Computed values

Ni4GdAs2(100) slab (P4_2/mnm), slab thickness = 7.2 Å by HSE06 → density of states within about 0.2 eV of the Fermi level 0.177 states/eV per atom, spin polarisation near the Fermi level 70.26 %, largest spin moment on one atom 7.130 μB